Calculated properties

Compound, Symmetry, Functional, DOS at E_F with SOC [per eV per atom]
ThCrB4, "Pbam, no. 55", DFT-r2SCAN, 0.22